DFT results

r²SCAN predicts that TiV5GaAl (Cmmm) has a K_0 of 124 GPa.
r2SCAN+rVV10 predicts that PNF2 (Cmc21) has a K_0 of 18 GPa.
r²SCAN predicts that SiI3 (R-3) has a K_0 of 4 GPa.
r2SCAN+U gives V6O11 (P-1) a K_0 of 198 GPa.
r2SCAN+U gives CoO2 (I-42d) a K_0 of 8 GPa.
r²SCAN predicts that Fe3Ga4Ge3 (Im-3m) has a K_0 of 100 GPa.
r²SCAN gives Mn2Fe2Co (R3m) a K_0 of 130 GPa.
r2SCAN+rVV10 predicts that Cu3Ga3Al2P2Se6 (I-43m) has a K_0 of 78 GPa.
r2SCAN+U gives PbWO3 (P1) a K_0 of 128 GPa.
r²SCAN gives NaMnC (P4/nmm) a K_0 of 75 GPa.
r²SCAN predicts that Bi2Mg4O9 (P-3c1) has a K_0 of 141 GPa.
r²SCAN gives Co2HfIn (Fm-3m) a K_0 of 146 GPa.